DFT results

PBE run on ZrSi (space group Cmcm) finished: near-Fermi-level density of states (DOS, window half-width ≈ 0.4 eV) = 0.431 states/eV per atom
PBE run on Nb5O12 (space group C2), +1.6% biaxial strain in the (100) plane, other dimensions held (remark: doubtful: the average over energy may be far from the value at the Fermi level itself, and can even change the other way) finished: near-Fermi-level density of states (DOS, window half-width ≈ 0.4 eV) = 0.266 states/eV per atom
PBE run on Ta5W5N12 (space group P321), +4.5% shear strain between [11-20] and [1-100] finished: near-Fermi-level density of states (DOS, window half-width ≈ 0.4 eV) = 0.321 states/eV per atom
PBE+D3(BJ) run on NbMo2ReS8 (space group P3m1) finished: near-Fermi-level density of states (DOS, window half-width ≈ 0.4 eV) = 0.380 states/eV per atom, spin polarisation near the Fermi level = 9.12 %, max. atomic spin moment m_s = 0.341 Bohr magnetons
PBEsol run on Fe2CoNi (space group Pmm2), +3.6% shear strain between [001] and [010] finished: near-Fermi-level density of states (DOS, window half-width ≈ 0.4 eV) = 1.131 states/eV per atom, max. atomic spin moment m_s = 2.466 Bohr magnetons, E(ε) − E(0) = 1.416 meV per atom, shear stress = 1.134 GPa
LDA run on NbW3Se8 (space group Pmm2) (remark: doubtful) finished: near-Fermi-level density of states (DOS, window half-width ≈ 0.4 eV) = 0.267 states/eV per atom
PBEsol run on CdCu3Sn2O8 (space group Imm2) finished: near-Fermi-level density of states (DOS, window half-width ≈ 0.4 eV) = 0.450 states/eV per atom, spin polarisation near the Fermi level = 12.11 %, max. atomic spin moment m_s = 0.338 Bohr magnetons
rev-vdW-DF2 run on ordered PdSe1.5S0.5 (space group P21), -1% uniaxial strain along [010] (remark: doubtful) finished: near-Fermi-level density of states (DOS, window half-width ≈ 0.4 eV) = 0.188 states/eV per atom
PBEsol run on LiCdC12 (space group P6/mmm) finished: near-Fermi-level density of states (DOS, window half-width ≈ 0.4 eV) = 0.134 states/eV per atom
PBEsol run on C14 ZrMn2 (space group P63/mmc), -0.75% uniaxial strain along [11-20] finished: near-Fermi-level density of states (DOS, window half-width ≈ 0.4 eV) = 1.289 states/eV per atom, spin polarisation near the Fermi level = 11.40 %, max. atomic spin moment m_s = 0.859 Bohr magnetons, E(ε) − E(0) = 0.299 meV per atom, uniaxial stress σ (positive in tension) = -0.802 GPa
PBE run on Mo3TaS6Se2 (space group P3m1), -4.5% biaxial strain in the (0001) plane finished: near-Fermi-level density of states (DOS, window half-width ≈ 0.4 eV) = 0.191 states/eV per atom
LDA run on NbMo3S6Se2 (space group Pm) (remark: doubtful) finished: near-Fermi-level density of states (DOS, window half-width ≈ 0.4 eV) = 0.262 states/eV per atom